Computed values

[DFT (PBEsol)] Nb6Mn5Ru (Immm): density of states within about 0.4 eV of the Fermi level = 0.660 states/eV per atom, shear modulus (Hill average) = 91.77 GPa, Young's modulus (Hill average) = 244.5 GPa, Poisson's ratio (Hill average) = 0.332, longitudinal speed of sound in a polycrystal = 6.329 km/s, transverse speed of sound in a polycrystal = 3.172 km/s
[HISS] Mg₂Rh₅GaB₂ (P4/mbm), C on the B site (C_B), 1/8 substitution: density of states within about 0.4 eV of the Fermi level = 0.183 states/eV per atom
[DFT (PBEsol)] NaCd₄As₃ (R3̄m), Bi on the Cd site (Bi_Cd) (4-fold site), 1/16 substitution: density of states within about 0.4 eV of the Fermi level = 0.152 states/eV per atom
[mBEEF] V₂MoB₆ (P6/mmm), Ti on the vanadium site (Ti_V), 1/6 substitution: density of states within about 0.4 eV of the Fermi level = 0.367 states/eV per atom
[hybrid DFT (HSE06)] Ca₂ZnNAs (P4/mmm): density of states within about 0.4 eV of the Fermi level = 0.057 states/eV per atom, shear modulus (Hill average) = 57.51 GPa, Young's modulus (Hill average) = 138.1 GPa, elastic constant C11 = 149.4 GPa, elastic constant C12 = 23.10 GPa, elastic constant C13 = 44.53 GPa
[DFT (PBEsol)] 4H(a)-tantalum diselenide, vanadium on the Ta site (site 1 of 3), 1/12 substitution: density of states within about 0.4 eV of the Fermi level = 0.626 states/eV per atom, spin polarisation near the Fermi level = -1.22 %, net spin moment of the cell = 2.425 μB, largest spin moment on one atom = 1.688 μB
[BEEF-vdW] Ba₂PdAu₃Zn₄ (P4̄m2): density of states within about 0.4 eV of the Fermi level = 0.460 states/eV per atom
[DFT (LDA)] SnSi₄C (Imm2), neutral Si antisite on the C site (Si_C), 30-site supercell: density of states within about 0.4 eV of the Fermi level = 0.127 states/eV per atom
[r2SCAN-L] Cr₃Al (Pm3̄n), In on the Al site (In_Al), doped with 25% indium: density of states within about 0.4 eV of the Fermi level = 0.762 states/eV per atom
[r2SCAN+rVV10] NbMoSn₂S₈ (Pmm2): density of states within about 0.4 eV of the Fermi level = 0.381 states/eV per atom
[BEEF-vdW] TaMoS3Se (P-3m1), neutral Se-on-S antisite (site 3 of 3), 36-atom cell: density of states within about 0.4 eV of the Fermi level = 0.333 states/eV per atom
[hybrid DFT (HSE06)] Ca3Mg2Au3 (P63/mcm), neutral Au vacancy, 32-atom cell: density of states within about 0.4 eV of the Fermi level = 0.469 states/eV per atom
[hybrid DFT (HSE06)] ZrTi₃PdAu (I4/mmm) (remark: doubtful: it relaxed to a cell whose proportions differ from the given one's by over 8%): density of states within about 0.4 eV of the Fermi level = 0.471 states/eV per atom, energy of mixing from Zr4PdAu and Ti4PdAu in the P4/mmm structure = 36.30 meV/atom
[hybrid DFT (HSE06)] Au₇Ag₆ (R3̄m): density of states within about 0.4 eV of the Fermi level = 0.231 states/eV per atom
[MGGAC] InSe (indium monoselenide) (Pmmn), Sn on the In site (Sn_In) (6-fold site), 1/12 substitution: density of states within about 0.4 eV of the Fermi level = 0.146 states/eV per atom
[rMS-RPBEl] Zr4Bi3 (I-43d), neutral Zr interstitial, 28-atom cell: density of states within about 0.4 eV of the Fermi level = 0.699 states/eV per atom